Calculated properties

Calculations on the reaction SiH4(g) → SiH3* + H* (dissociative adsorption) at two bonded surface atoms (bare Si and bare Si) on H-terminated Si(110) except at the reaction site (periodic surface cell, 1.25 nm²) with RPBE//r2SCAN+rVV10 (remark: not checked against measurements) yield an energy of adsorption before reaction, with negative values for bound states of 0.14 eV and an E(product) − E(separated reactants) of -1.68 eV.
Calculations on the reaction O-H* + SiH2Me2 → O-SiHMe2* + H2 (first ligand exchange) on amorphous SiO2 with 4.1 × 10¹⁴ OH groups/cm² (slab area 1.45 nm² per cell) with HSE06-D3(BJ)//r2SCAN+rVV10 with a ωB97M-V cluster correction (remark: not checked against measurements; one patch of a glass that a learned potential made) yield an energy change on reactant adsorption (adsorbed minus separated) of -0.69 eV, a net energy change from isolated reactants to isolated products of -1.31 eV, a net energy change for adsorption plus surface reaction, starting from separated reactants and excluding product desorption of -1.37 eV and an E_des of the gas-phase product of 0.05 eV.